Simulation summary

1. plutonium trichloride (space group P6<sub>3</sub>/m, #176), neutral helium interstitial defect, 24-atom supercell, Pu-rich conditions: optPBE-vdW (remark: doubtful: it includes the strain energy of another functional's geometry) energy of formation 0.10 eV
2. InAuCuBi (space group P3m1, #156), neutral gold vacancy, supercell size: 36 atoms, reference: pure elements: HSE06 (remark: doubtful: it includes the strain energy of another functional's geometry) energy of formation 0.87 eV
3. MgCdS<sub>2</sub> (space group Pmc2<sub>1</sub>, #26), neutral cadmium on the magnesium site, supercell size: 32 atoms, reference: pure elements: HSE06 energy of formation 1.60 eV
4. SrAuZn<sub>2</sub>Ga (space group I4mm, #107), neutral gallium interstitial, supercell size: 25 atoms, reference: pure elements: optB88-vdW (remark: doubtful: it includes the strain energy of another functional's geometry) energy of formation 1.64 eV
5. HgZn<sub>3</sub>S<sub>3</sub>Te (space group R3m, #160), neutral zinc vacancy (site 2 of 3), supercell size: 32 atoms, reference: pure elements: OFR2 (remark: doubtful: it includes the strain energy of another functional's geometry) energy of formation 1.55 eV
6. La4As2SbBi (space group P2/m), neutral H interstitial, 32-atom cell, from the pure elements: rVV10 (remark: doubtful: it includes the strain energy of another functional's geometry) energy of formation 0.37 eV
7. ScRhIn<sub>5</sub> (space group P4/mmm, #123), neutral rhodium vacancy, supercell size: 28 atoms, reference: pure elements: PET-OMAD-S (machine-learned potential) energy of formation 1.49 eV
8. CuAl<sub>7</sub> (space group P4/mmm, #123), neutral copper on the aluminum site (site 4 of 4), 32-atom supercell, Al-rich conditions: r2SCAN (remark: doubtful) energy of formation -0.16 eV